Simulation summary

compound, system, functional, remark, result
α-cristobalite SiO2(101) with 4.9 single silanols per nm², "reaction O-Sn(tBu)(NMe2)2* + H2O → O-Sn(tBu)(NMe2)(OH)* + HNMe2 (co-reactant's ligand exchange; following O-H* + Sn(tBu)(NMe2)3 → O-Sn(tBu)(NMe2)2* + HNMe2; the grafted Sn is bonded to one O of the surface), 1.63 nm² cell", HSE06-D3(BJ)//r²SCAN+rVV10, not checked against measurements, "adsorption energy before reaction (negative if bound) -0.70 eV; reaction energy (from the separated reactants to the separated products) -0.03 eV; reaction energy (from the separated reactants to the separated products, at the best site found) -0.28 eV; reaction energy (from the separated reactants to the adsorbed products, before desorption) -0.59 eV; desorption energy of the gaseous product 0.56 eV"
amorphous Si3N4 with 4.3 NH2 and 4.3 NH per nm², "etch step (*N)2SiF2 + HF(g) → (*N)SiF3 + *NH (HF breaking the Si-N back bond, with a neighbouring group of the surface as the proton's relay; once the site has reacted with 1 HF), at the Si that starts bonded to F at 1.59, F at 1.61, N at 1.73 and N at 1.75 Å, whose 1.73 Å bond breaks, 1.16 nm² cell", HSE06-D3(BJ)//r²SCAN+rVV10, "not checked against measurements; a proton is already shared or passed in the adsorbed state; one patch of a glass that a learned potential made; one site of one small amorphous model; the surface is metastable, as it has a lower form", adsorption energy before reaction (negative if bound) -0.66 eV
"(2×1) Si(100) with Cl on every dimer atom, one each", "etch step (*Si)2(*SiCl)GeCl + Cl(g) → (*Si)(*SiCl)GeCl2 + *Si• (Cl• breaking the Ge-Si back bond, from the Ge side; Ge in place of the reacting Si atom), 1.18 nm² cell", HSE06-D3(BJ)//r²SCAN+rVV10, not checked against measurements; without the halogen atom's spin-orbit coupling, adsorption energy before reaction (negative if bound) -0.24 eV; reaction energy (from the separated reactants to the product) -1.09 eV
Ge(110) with a monolayer of F (one on each outermost Ge atom), "etch step (*Ge)(*GeF)GeF2 + HF(g) → (*GeF)GeF3 + *GeH (HF breaking the Ge-Ge back bond; once the site has reacted with 1 F2), 1.36 nm² cell", HSE06-D3(BJ)//r²SCAN+rVV10 with a ωB97M-V cluster correction, not checked against measurements, adsorption energy before reaction (negative if bound) -0.38 eV; reaction energy (from the separated reactants to the product) -0.38 eV
clean amorphous HfO₂ surface, "ligand transfer O* + MoF6 → O-MoF5* + F*, which hands F to a top Hf atom (originally bonded to 5 O), 1.19 nm² cell", HSE06-D3(BJ)//r²SCAN+rVV10, not checked against measurements; one patch of a glass that a learned potential made, "adsorption energy before reaction (negative if bound) -2.90 eV; reaction energy (from the separated reactants to the product) -3.34 eV; reaction energy (from the separated reactants to the product, at the best site found) -3.59 eV"